DFT results

r2SCAN-D4//PBE0-D3(BJ) run on the gas-phase reaction Ti(CF3)(OMe)3 → Ti(OMe)3 + CF3 finished: bond dissociation enthalpy, ΔH_298 = 257.9 kJ mol⁻¹
ωB97M-V//PBE0-D3(BJ) run on the gas-phase reaction BiMe2(SH) → BiMe2 + SH (remark: not checked against measurements) finished: bond dissociation enthalpy, ΔH_298 = 245.2 kJ mol⁻¹, G(products) − G(reactants) at 298 K and 1 bar = 203 kJ mol⁻¹, G(products) − G(reactants) at 500 K and 1 bar = 174 kJ mol⁻¹, G(products) − G(reactants) at 700 K and 1 bar = 145 kJ mol⁻¹
ωB97M-V//PBE0-D3(BJ) run on gas-phase reaction Mg(tBu)Cl → MgCl + tBu (remark: not checked against measurements) finished: bond dissociation enthalpy, ΔH_298 = 207.0 kJ mol⁻¹, G(products) − G(reactants) at 298 K and 1 bar = 156 kJ mol⁻¹, G(products) − G(reactants) at 500 K and 1 bar = 120 kJ mol⁻¹, G(products) − G(reactants) at 700 K and 1 bar = 84 kJ mol⁻¹
r2SCAN-D4//PBE0-D3(BJ) run on gas-phase reaction SnH3 → SnH2 + H finished: bond dissociation enthalpy, ΔH_298 = 216.7 kJ mol⁻¹
ωB97M(2)//PBE0-D3(BJ) run on the gas-phase reaction Se(NEtMe)2 → Se(NEtMe) + NEtMe (remark: not checked against measurements) finished: bond dissociation enthalpy, ΔH_298 = 184.5 kJ mol⁻¹
ωB97M-V//PBE0-D3(BJ) run on gas-phase reaction Pd(dmamp)2 → Pd(dmamp) + dmamp, dmamp: 1-dimethylamino-2-methyl-2-propoxo (remark: not checked against measurements) finished: bond dissociation enthalpy, ΔH_298 = 399.2 kJ mol⁻¹, G(products) − G(reactants) at 298 K and 1 bar = 322 kJ mol⁻¹, G(products) − G(reactants) at 500 K and 1 bar = 269 kJ mol⁻¹, G(products) − G(reactants) at 700 K and 1 bar = 217 kJ mol⁻¹
CCSD(T)//PBE0-D3(BJ) run on gas-phase reaction BMe2Cl → BMe2 + Cl (remark: not checked against measurements) finished: bond dissociation enthalpy, ΔH_298 = 516.7 kJ mol⁻¹
r2SCAN-D4//PBE0-D3(BJ) run on gas-phase reaction SbCl3(PH3) → SbCl3 + PH3 (remark: not checked against measurements; a ligand is only loosely held) finished: bond dissociation enthalpy, ΔH_298 = 15.1 kJ mol⁻¹
ωB97M-V//PBE0-D3(BJ) run on gas-phase reaction In(NEt2) → In + NEt2 (remark: not checked against measurements; spin-orbit coupling is treated only roughly) finished: bond dissociation enthalpy, ΔH_298 = 238.8 kJ mol⁻¹, G(products) − G(reactants) at 298 K and 1 bar = 199 kJ mol⁻¹, G(products) − G(reactants) at 500 K and 1 bar = 172 kJ mol⁻¹, G(products) − G(reactants) at 700 K and 1 bar = 145 kJ mol⁻¹
ωB97M(2)//PBE0-D3(BJ) run on the gas-phase reaction Li(iPrCp) → Li + iPrCp (remark: not checked against measurements) finished: bond dissociation enthalpy, ΔH_298 = 346.5 kJ mol⁻¹
ωB97M(2)//PBE0-D3(BJ) run on gas-phase reaction Zr(OMe)3(OtBu) → Zr(OMe)2(OtBu) + OMe (remark: not checked against measurements) finished: bond dissociation enthalpy, ΔH_298 = 467.7 kJ mol⁻¹
CCSD(T)//PBE0-D3(BJ) run on gas-phase reaction Si(vinyl)4 → Si(vinyl)3 + vinyl (remark: not checked against measurements) finished: bond dissociation enthalpy, ΔH_298 = 402.0 kJ mol⁻¹